Calculated properties

According to PBEsol, Mn2RuAl5 (Imm2, no. 44) has a total magnetic moment per atom of 0.32 Bohr magnetons per atom.

According to r2SCAN, the (10-11) surface of Cr2Pd2C (R-3m) (7.2 Å film) (remark: doubtful) has a total magnetic moment per atom of 0.34 Bohr magnetons per atom.